Calculated properties

La2(C3H2O6)3·6H2O (R32, no. 155)
functional: r²SCAN+rVV10
rigidity modulus: 12.5 GPa
E-modulus: 33.8 GPa
Poisson coefficient: 0.35
volumetric mass density: 2.28 g/cm3
bulk modulus: 36.5 GPa
universal anisotropy factor AU: 1.8

Y3Zn4Sn2 (C2/m, no. 12)
functional: DFT-r2SCAN
rigidity modulus: 47.5 GPa
E-modulus: 117 GPa
Poisson coefficient: 0.23
volumetric mass density: 6.42 g/cm3
bulk modulus: 69.2 GPa
universal anisotropy factor AU: 0.60

YRu2Ge2 (I4/mmm)
functional: DFT-r2SCAN
rigidity modulus: 67.2 GPa
E-modulus: 175 GPa
Poisson coefficient: 0.30
volumetric mass density: 8.21 g/cm3
bulk modulus: 147 GPa
universal anisotropy factor AU: 0.16

Mg4ScNb3N8 (R-3m, no. 166)
functional: DFT-r2SCAN
rigidity modulus: 153 GPa
E-modulus: 371 GPa
Poisson coefficient: 0.21
volumetric mass density: 5.25 g/cm3
bulk modulus: 212 GPa
universal anisotropy factor AU: 0.22

Mg4In3 (Immm, no. 71)
functional: DFT-r2SCAN
rigidity modulus: 18.8 GPa
E-modulus: 49.6 GPa
Poisson coefficient: 0.32
volumetric mass density: 4.63 g/cm3
bulk modulus: 46.5 GPa
universal anisotropy factor AU: 0.20

Ag2Ga2TeS3 (C2, no. 5)
functional: DFT-r2SCAN
rigidity modulus: 18.4 GPa
E-modulus: 49.9 GPa
Poisson coefficient: 0.36
volumetric mass density: 5.10 g/cm3
bulk modulus: 58.5 GPa
universal anisotropy factor AU: 0.83

Sc3ZrNi2 (Pmc21, no. 26)
functional: DFT-r2SCAN
rigidity modulus: 29.5 GPa
E-modulus: 79.7 GPa
Poisson coefficient: 0.35
volumetric mass density: 5.11 g/cm3
bulk modulus: 89.7 GPa
universal anisotropy factor AU: 1.2

CuAs (P63/mmc, no. 194)
functional: DFT-r2SCAN
rigidity modulus: 29.7 GPa
E-modulus: 81.9 GPa
Poisson coefficient: 0.38
volumetric mass density: 7.28 g/cm3
bulk modulus: 114 GPa
universal anisotropy factor AU: 0.62

TiPt9In2 (P4/mmm, no. 123)
functional: DFT-r2SCAN
rigidity modulus: 80.9 GPa
E-modulus: 217 GPa
Poisson coefficient: 0.34
volumetric mass density: 17.8 g/cm3
bulk modulus: 229 GPa
universal anisotropy factor AU: 0.22

C4H14CdCl2N2O5S (P21, no. 4)
functional: r²SCAN+rVV10
rigidity modulus: 11.3 GPa
E-modulus: 29.9 GPa
Poisson coefficient: 0.32
volumetric mass density: 2.26 g/cm3
bulk modulus: 26.9 GPa
universal anisotropy factor AU: 0.77

Ca2MgBiSb (Cmc21, no. 36)
functional: r²SCAN+rVV10
rigidity modulus: 24.5 GPa
E-modulus: 60.1 GPa
Poisson coefficient: 0.23
volumetric mass density: 4.81 g/cm3
bulk modulus: 33.7 GPa
universal anisotropy factor AU: 0.81

Y6Si2PTe3 (C2/m, no. 12)
functional: r²SCAN+rVV10
rigidity modulus: 47.0 GPa
E-modulus: 115 GPa
Poisson coefficient: 0.23
volumetric mass density: 5.20 g/cm3
bulk modulus: 70.9 GPa
universal anisotropy factor AU: 0.69

YHf2Zn6 (P6/mmm, no. 191)
functional: DFT-r2SCAN
rigidity modulus: 67.5 GPa
E-modulus: 167 GPa
Poisson coefficient: 0.23
volumetric mass density: 8.87 g/cm3
bulk modulus: 103 GPa
universal anisotropy factor AU: 0.27

LaAg3(CN)6·3H2O (P63/mcm, no. 193)
functional: r²SCAN+rVV10
rigidity modulus: 14.8 GPa
E-modulus: 39.2 GPa
Poisson coefficient: 0.33
volumetric mass density: 3.25 g/cm3
bulk modulus: 22.9 GPa
universal anisotropy factor AU: 4.0

Hf2Co4Ga3 (C2/m, no. 12)
functional: DFT-r2SCAN
rigidity modulus: 71.1 GPa
E-modulus: 184 GPa
Poisson coefficient: 0.29
volumetric mass density: 10.6 g/cm3
bulk modulus: 148 GPa
universal anisotropy factor AU: 0.66

Tb3OsO7 (Cmcm)
functional: DFT-r2SCAN
rigidity modulus: 88.8 GPa
E-modulus: 224 GPa
Poisson coefficient: 0.26
volumetric mass density: 9.11 g/cm3
bulk modulus: 153 GPa
universal anisotropy factor AU: 0.26